DFT results

With GGA-PBE, we obtain for a neutral Ag monovacancy in AgAl3 [Pm-3m] (supercell of 32 atoms) (remark: doubtful) a density of states N(E) averaged over approximately EF ± 0.4 eV of 0.391 states/eV per atom.
Calculations on Si incorporated on the Al sublattice in Al2PdAg [Fm-3m] (doped with 25% silicon) with GGA-PBE yield a length of lattice vector a of 6.279 Å, a mean dopant-site bond length (CN = 8) of 2.736 Å and a volume change per atom of 0.471 %.